First-principles data

CCrNZr (Cm) by PBEsol => density 6.781 g/cm³, mean distance to the nearest neighbour 2.136 Å, lattice constant a 5.372 Å, lattice constant b 3.156 Å, lattice constant c 5.218 Å, β of the conventional cell 110.5 °